Crystal  Method  Si-H distance in the transition state (breaking bond) [Å]  Magnitude of the transition state's imaginary frequency (rigid slab) [cm-1]  Net Bader charge on the adsorbate in the transition state [e]  Zero-point correction to the forward barrier [eV]
the reaction SiHBr* → SiBr* + H* on Si-terminated Mo5Si3(110)  rev-vdW-DF2  1.86  164  -0.28  -0.05